Calculated properties

Formula	Case	Method	Remark	Result
(001)-oriented polar orthorhombic Hf0.5Zr0.5O2 (space group Pca2_1) between short-circuited (110)-oriented molybdenum electrodes	8 cation planes thick, ordered alloy, bcc Mo strained to the oxide's in-plane lattice, abrupt single-domain model, P relative to fluorite (cubic), top Mo electrode with its interface plane replaced by Al, P toward the top interface	PBEsol with a finer k-mesh on r²SCAN+rVV10 geometries	the same calculation in HSE06 missed its lab check	electron Schottky barrier height with polarization pointing away from the interface 1.25 eV; electron barrier Φe at the interface with positive bound polarization charge 0.44 eV; hole barrier Φh at the interface with negative bound polarization charge 2.77 eV; p-type SBH (polarization into the interface) 3.57 eV
short-circuited metal-insulator-metal stack (metal: Mo(110), insulator: wurtzite ZnO(0001))	8 cation monolayers thick, bcc molybdenum strained to fit the film, single domain	r²SCAN+rVV10	the same calculation in HSE06 missed its lab check; an interface reacted; carriers spilled into the film in r2SCAN+rVV10, so barriers and fields reflect a pinned band edge, not the interface	electron Schottky barrier height with polarization pointing away from the interface -0.72 eV; electron barrier Φe at the interface with positive bound polarization charge -0.61 eV; hole barrier Φh at the interface with negative bound polarization charge 1.90 eV; p-type SBH (polarization into the interface) 1.79 eV
orthorhombic (Pca2_1) HfO2(001) ferroelectric capacitor with Zr-terminated ZrB2(0001) electrodes at zero bias	8 cation monolayers, single-domain state, abrupt contacts to AlB2-type ZrB2 strained onto the film, P defined relative to centrosymmetric cubic fluorite	PBEsol with a finer k-mesh on r²SCAN+rVV10 geometries	the same calculation in HSE06 missed its lab check	electron Schottky barrier height with polarization pointing away from the interface 1.00 eV; electron barrier Φe at the interface with positive bound polarization charge 0.40 eV; hole barrier Φh at the interface with negative bound polarization charge 3.35 eV; p-type SBH (polarization into the interface) 3.95 eV
orthorhombic (Pca2_1) HfO2(001) ferroelectric capacitor with Ti-terminated TiN(111) electrodes at zero bias	8 cation planes thick, rock-salt TiN strained to fit the film, abrupt single-domain model, polarization counted from cubic fluorite, with 1/2 O added for each outermost cation at its top interface, polarized away from the top interface	PBEsol on r²SCAN+rVV10 geometries	the same calculation in HSE06 missed its lab check	electron Schottky barrier height with polarization pointing away from the interface 0.83 eV; electron barrier Φe at the interface with positive bound polarization charge 1.15 eV; hole barrier Φh at the interface with negative bound polarization charge 3.58 eV; p-type SBH (polarization into the interface) 3.25 eV
(001)-oriented polar orthorhombic Hf0.5Zr0.5O2 (space group Pca2_1) between short-circuited (110)-oriented tungsten electrodes	8 cation planes thick, ordered alloy, bcc W strained to fit the film, abrupt single-domain model, polarization relative to cubic fluorite, Ti replacing the metal in the top electrode's first plane, P pointing away from the top interface	spin-polarized r²SCAN+rVV10 on geometries relaxed without spin	the same calculation in HSE06 missed its lab check	electron Schottky barrier height with polarization pointing away from the interface 1.17 eV; electron barrier Φe at the interface with positive bound polarization charge 2.05 eV; hole barrier Φh at the interface with negative bound polarization charge 3.46 eV; p-type SBH (polarization into the interface) 2.58 eV
(001)-oriented polar orthorhombic ZrO2 (space group Pca2_1) between short-circuited (110)-oriented tungsten electrodes	8 cation planes thick, bcc W strained to fit the film, abrupt single-domain model, polarization counted from cubic fluorite, with 1/2 N added for each outermost cation at its top interface, polarized away from the top interface	r²SCAN+rVV10	the same calculation in HSE06 missed its lab check	electron Schottky barrier height with polarization pointing away from the interface 1.49 eV; electron barrier Φe at the interface with positive bound polarization charge 1.89 eV; hole barrier Φh at the interface with negative bound polarization charge 2.93 eV; p-type SBH (polarization into the interface) 2.53 eV
shorted capacitor of tetragonal (P4mm) PbZr0.5Ti0.5O3 (001) between Ru(0001) electrodes	11 cation planes thick, ending in PbO, ordered alloy, hcp Ru strained to fit the film, single domain	PBEsol on r²SCAN+rVV10 geometries	the same calculation in HSE06 missed its lab check; an interface reacted	electron Schottky barrier height with polarization pointing away from the interface 0.65 eV; electron barrier Φe at the interface with positive bound polarization charge 1.22 eV; hole barrier Φh at the interface with negative bound polarization charge 1.74 eV; p-type SBH (polarization into the interface) 1.16 eV
a shorted capacitor of polar (Pca21) ZrO2 (001) between Ti-ended TiN(111) electrodes	8 cation planes thick, rock-salt TiN strained to fit the film, abrupt single-domain model, polarization counted from cubic fluorite	RPBE on r²SCAN+rVV10 geometries	the same calculation in HSE06 missed its lab check; a band edge is near the Fermi level in r2SCAN+rVV10, so carriers may spill into the film; electrons in the film probably pin an interface's barrier	electron barrier Φe at the interface with positive bound polarization charge 0.23 eV
shorted capacitor of monoclinic (P21/c) Hf0.5Zr0.5O2 (001) between RuAl(110) electrodes	8 cation planes thick, ordered alloy, clamped to the polar phase's lattice, twofold axis a along the polar phase's long axis, CsCl-type RuAl strained to fit the film, abrupt single-domain model	r²SCAN+rVV10	the same calculation in HSE06 missed its lab check	average electron Schottky barrier of the top and bottom interfaces 1.28 eV; ΦBp (mean of top and bottom interfaces) 3.08 eV
(111)-oriented polar orthorhombic Hf0.5Zr0.5O2 (space group Pca2_1) between short-circuited (0001)-oriented ruthenium electrodes	6 cation planes thick, ordered alloy, hcp Ru strained to fit the film, abrupt single-domain model, polarization counted from cubic fluorite, with Mo in place of all the outermost cations and 1 O added for each outermost cation at its top interface, polarized away from the top interface	r²SCAN+rVV10	the same calculation in HSE06 missed its lab check	electron Schottky barrier height with polarization pointing away from the interface 2.50 eV; electron barrier Φe at the interface with positive bound polarization charge 2.11 eV; hole barrier Φh at the interface with negative bound polarization charge 2.10 eV; p-type SBH (polarization into the interface) 2.49 eV
short-circuited CoSi2/o-Hf0.5Zr0.5O2/CoSi2 heterostructure (polar Pca2_1 phase, Si-terminated electrodes, all layers (001)-oriented)	8 cation planes thick, ordered alloy, fluorite-type CoSi2 strained to fit the film, abrupt single-domain model, polarization counted from cubic fluorite, with 1/2 O removed and 1/2 F added for each outermost cation at its top interface, polarized toward the top interface	r²SCAN+rVV10	the same calculation in HSE06 missed its lab check; the electrode is strained by up to 5.1%	electron Schottky barrier height with polarization pointing away from the interface 1.62 eV; electron barrier Φe at the interface with positive bound polarization charge 1.87 eV; hole barrier Φh at the interface with negative bound polarization charge 2.97 eV; p-type SBH (polarization into the interface) 2.73 eV
MoSi2(110)/w-Al0.86B0.14N(0001)/MoSi2(110) heterostructure under short-circuit boundary conditions	8 cation planes thick, ordered alloy with zigzag chains of the rarer cation, tetragonal MoSi2 strained to fit the film, abrupt single-domain model	PBEsol with a finer k-mesh on r²SCAN+rVV10 geometries	the same calculation in HSE06 missed its lab check; an electrode reconstructed	electron Schottky barrier height with polarization pointing away from the interface 2.44 eV; electron barrier Φe at the interface with positive bound polarization charge 2.10 eV; hole barrier Φh at the interface with negative bound polarization charge 1.96 eV; p-type SBH (polarization into the interface) 2.30 eV
a shorted capacitor of tetragonal (P4mm) BaTiO3 (001) between Cr(001) electrodes	17 cation planes thick, ending in BaO, bcc Cr strained to fit the film, started as one domain, polarity named as it started	LDA on r²SCAN+rVV10 geometries	the same calculation in HSE06 missed its lab check; the film split into two opposed domains, so its polarization and field are only means; carriers spilled into the film in r2SCAN+rVV10, so barriers and fields reflect a pinned band edge, not the interface; rough, as the potential in the film isn't linear	electron Schottky barrier height with polarization pointing away from the interface -0.49 eV; electron barrier Φe at the interface with positive bound polarization charge -0.49 eV; hole barrier Φh at the interface with negative bound polarization charge 2.19 eV; p-type SBH (polarization into the interface) 2.20 eV
FE PbZr0.5Ti0.5O3 (tetragonal, P4mm, (001) orientation) contacted on both sides by VN(001) electrodes shorted together	17 cation planes thick, ending in (Zr,Ti)O2, ordered alloy, rock-salt VN strained to fit the film, abrupt single-domain model	spin-polarized r²SCAN+rVV10 on geometries relaxed without spin	the same calculation in HSE06 missed its lab check; sensitive to spin; carriers spilled into the film in r2SCAN+rVV10, so barriers and fields reflect a pinned band edge, not the interface	electron Schottky barrier height with polarization pointing away from the interface 0.68 eV; electron barrier Φe at the interface with positive bound polarization charge -0.34 eV; hole barrier Φh at the interface with negative bound polarization charge 2.13 eV; p-type SBH (polarization into the interface) 3.15 eV
short-circuited TaC(111)/Ga0.67Sc0.33N(0001)/TaC(111) capacitor with a wurtzite film and C-terminated electrodes	8 cation layers thick, ordered alloy with minority cations in zigzag chains, rock-salt TaC strained to match the film, abrupt interfaces, single domain	RPBE on r²SCAN+rVV10 geometries	the same calculation in HSE06 missed its lab check	electron Schottky barrier height with polarization pointing away from the interface 1.70 eV; electron barrier Φe at the interface with positive bound polarization charge 2.00 eV; hole barrier Φh at the interface with negative bound polarization charge 1.50 eV; p-type SBH (polarization into the interface) 1.20 eV
(0001)-oriented wurtzite-type Ga0.67Sc0.33N between B-terminated ZrB2(0001) electrodes at zero bias	ZrB2 of AlB2 structure type constrained to the film's in-plane cell, ordered alloy 8 cationic layers thick with minority cations along zigzag chains, one domain, sharp interfaces	PBEsol on r²SCAN+rVV10 geometries	the same calculation in HSE06 missed its lab check	electron Schottky barrier height with polarization pointing away from the interface 1.07 eV; electron barrier Φe at the interface with positive bound polarization charge 1.96 eV; hole barrier Φh at the interface with negative bound polarization charge 1.99 eV; p-type SBH (polarization into the interface) 1.10 eV
a shorted capacitor of polar (Pca21) ZrO2 (111) between Ag(111) electrodes	6 cation planes thick, fcc Ag strained to fit the film, abrupt single-domain model, polarization counted from cubic fluorite	PBEsol on r²SCAN+rVV10 geometries	the same calculation in HSE06 missed its lab check; the electrode is strained by up to 6.2%	electron Schottky barrier height with polarization pointing away from the interface 1.46 eV; electron barrier Φe at the interface with positive bound polarization charge 0.99 eV; hole barrier Φh at the interface with negative bound polarization charge 2.38 eV; p-type SBH (polarization into the interface) 2.85 eV
slab of Pca2_1 Hf0.5Zr0.5O2(111) in contact on both sides with the (111) surface of short-circuited platinum electrodes	6 cation planes thick, ordered alloy, fcc Pt strained to fit the film, abrupt single-domain model, polarization counted from cubic fluorite, with 1/2 N added for each outermost cation at its top interface, polarized away from the top interface	LDA on r²SCAN+rVV10 geometries	the same calculation in HSE06 missed its lab check; an electrode reconstructed	electron Schottky barrier height with polarization pointing away from the interface 2.46 eV; electron barrier Φe at the interface with positive bound polarization charge 2.06 eV; hole barrier Φh at the interface with negative bound polarization charge 1.47 eV; p-type SBH (polarization into the interface) 1.87 eV
a shorted capacitor of polar (Pca21) Hf0.5Zr0.5O2 (001) between Ta-ended TaN(111) electrodes	8 cation planes thick, ordered alloy, rock-salt TaN strained to fit the film, abrupt single-domain model, polarization counted from cubic fluorite, with 1/2 O added for each outermost cation at its top interface, polarized away from the top interface	RPBE on r²SCAN+rVV10 geometries	the same calculation in HSE06 missed its lab check; an electrode reconstructed	electron Schottky barrier height with polarization pointing away from the interface 0.59 eV; electron barrier Φe at the interface with positive bound polarization charge 1.61 eV; hole barrier Φh at the interface with negative bound polarization charge 3.59 eV; p-type SBH (polarization into the interface) 2.56 eV
a shorted capacitor of wurtzite Al0.67Sc0.33N (0001) between Mo(110) electrodes	8 cation planes thick, ordered alloy with zigzag chains of the rarer cation, bcc Mo strained to fit the film, abrupt single-domain model, with Pt in place of the metal of the electrode's first plane at its top interface, polarized toward the top interface	PBEsol on r²SCAN+rVV10 geometries	the same calculation in HSE06 missed its lab check; an electrode reconstructed	electron Schottky barrier height with polarization pointing away from the interface 0.80 eV; electron barrier Φe at the interface with positive bound polarization charge 1.35 eV; hole barrier Φh at the interface with negative bound polarization charge 2.07 eV; p-type SBH (polarization into the interface) 1.53 eV
shorted capacitor of polar (Pca21) Hf0.5Zr0.5O2 (001) on Ti-ended TiN(111) and under Mo(110)	8 cation planes thick, ordered alloy, rock-salt TiN and bcc Mo strained to fit the film, abrupt single-domain model, polarization counted from cubic fluorite, polarized toward the top interface	PBEsol on r²SCAN+rVV10 geometries	the same calculation in HSE06 missed its lab check	electron Schottky barrier height with polarization pointing away from the interface 0.85 eV; electron barrier Φe at the interface with positive bound polarization charge 1.40 eV; hole barrier Φh at the interface with negative bound polarization charge 3.20 eV; p-type SBH (polarization into the interface) 2.65 eV
shorted capacitor of tetragonal (P4mm) BaTiO3 (001) on SrO-ended SrRuO3(001) and under Ag(001)	17 cation planes ending in TiO2, cubic perovskite SrRuO3 and fcc Ag electrodes coherently matched to the film, abrupt single-domain model, P pointing from the top interface toward the bottom	r²SCAN+rVV10	the same calculation in HSE06 missed its lab check; sensitive to spin; carriers spilled into the film in r2SCAN+rVV10, so barriers and fields reflect a pinned band edge, not the interface	electron Schottky barrier height with polarization pointing away from the interface -0.05 eV; electron barrier Φe at the interface with positive bound polarization charge 0.13 eV; hole barrier Φh at the interface with negative bound polarization charge 2.27 eV; p-type SBH (polarization into the interface) 2.10 eV
a shorted capacitor of wurtzite Al0.67Sc0.33N (0001) between W(110) electrodes	8 cation planes thick, ordered alloy with zigzag chains of the rarer cation, bcc W strained to fit the film, abrupt single-domain model, with 2/3 N added for each outermost cation at its top interface, polarized away from the top interface	TASK on r²SCAN+rVV10 geometries	the same calculation in HSE06 missed its lab check; an electrode reconstructed	electron Schottky barrier height with polarization pointing away from the interface 2.37 eV; electron barrier Φe at the interface with positive bound polarization charge 1.82 eV; hole barrier Φh at the interface with negative bound polarization charge 1.52 eV; p-type SBH (polarization into the interface) 2.07 eV
short-circuited metal-insulator-metal stack (metal: Pt(111), insulator: wurtzite Al0.67Sc0.33N(0001))	8 cation planes, zigzag-chain alloy, strained fcc platinum electrodes, atomically sharp interfaces, single domain, Ru interlayer substituting the first metal plane of the top electrode, polarization pointing toward the top electrode	HSE06 band edges on the r²SCAN+rVV10 line-up	this method missed its lab check	electron Schottky barrier height with polarization pointing away from the interface 2.16 eV; electron barrier Φe at the interface with positive bound polarization charge 2.18 eV; hole barrier Φh at the interface with negative bound polarization charge 2.04 eV; p-type SBH (polarization into the interface) 2.01 eV